Calculated properties

Crystal  Case  Functional  Remark  Result
gas-phase reaction CH3NHCHCH2 → CH3NCHCH2 + H  -  r²SCAN+rVV10//PBE0-D3(BJ)  not checked against measurements  enthalpy of reaction at 298 K 336.1 kJ/mol
Cl-terminated Si(111) (one Cl per top Si atom) with 7.8 Cl per nm² replaced by F  removal of one surface atom as SiF(g), surface unit cell of 1.15 nm²  HSE06//r²SCAN+rVV10  not checked against measurements; an upper bound  removal energy of the most easily removed site found, with surface species providing any ligands 6.03 eV
aqueous cleavage of the Si-N bond of Si(NH2)3-N(SiH3)2 (a cluster model of silicon nitride) by acetic acid  associative attack at 1 molar etchant, with 3 more water molecules included explicitly  ωB97M-V/SMD//B3LYP-D4  this method missed its lab check  relative Gibbs energy of the pre-reactive complex (25 °C, separated reactants as zero) 3.4 kJ/mol; G(TS1) − G(separated reactants) for Si–O formation at 25 °C 43.4 kJ/mol; Gibbs free energy of the first intermediate (adduct) relative to the separated reactants at 25 °C 9.5 kJ/mol; Gibbs free energy of TS2 (3 H transfers) relative to the separated reactants at 25 °C 51.2 kJ/mol; ΔG of the second intermediate vs. separated reactants (adduct, 25 °C) -43.2 kJ/mol; ΔG‡ for Si-O bond formation via TS3 measured from the separated reactants at 25 °C 4.8 kJ/mol
gaseous SiF2(NH3)  name: amminedifluorosilicon  PBE0-D3(BJ)//ωB97X-D3(BJ)  not checked against measurements; the ion is at best metastable  E(neutral) − E(anion) at the optimised anion geometry (weakly bound fragments) 0.91 eV